Calculated properties

| crystal | symmetry | functional | mean atomic volume [A^3/atom] |
|---|---|---|---|
| V2WO8 | Cm | MACE-MPA-0 (machine-learned potential) | 13 |
| ZrTaSi | P4/nmm | optB88-vdW | 18 |